Simulation summary

Compound  Symmetry  System  Functional  Calculated minimum direct band gap [eV]
Mg4SeTe3  P3m1  -0.5% equibiaxial strain in (0001)  PBE  1.937